Computed values

Compound & Case & Functional & Remark & Transition level above valence band of amorphous In3GaZn2O8 (+4/+3) [eV] & Transition level above valence band of amorphous In3GaZn2O8 (+3/+2) [eV] & Transition level above valence band of amorphous In3GaZn2O8 (+1/0) [eV] \\
\hline
N_O defect near the interface between amorphous Al$_2$O$_3$ and the amorphous In$_3$GaZn$_2$O$_8$ beneath it & a-In$_3$GaZn$_2$O$_8$ side of interface 1, d = 2.4 Å & r²SCAN & one site in one model; a metastable level in HSE06; the glass itself may hold the carrier; includes a wider rearrangement of the stack; the same calculation in HSE06 missed its lab check & 0.86 & 1.07 & 0.38 \\